DFT results

Calculations on a substitutional Zr impurity at the Ca site (next to 4 Ag and 4 Zn) in tetragonal Ca3Ag2Zn in P4/mmm (1 in 12) with N12 yield an electronic DOS in a window of about ±0.4 eV centered on the Fermi energy of 0.664 states/eV per atom.

With HISS, we obtain for a substitutional Cd impurity at the Al site (6-fold site) in rhombohedral CaY2Cu2Al7 in R-3m (1 in 28) an electronic DOS in a window of about ±0.4 eV centered on the Fermi energy of 0.296 states/eV per atom.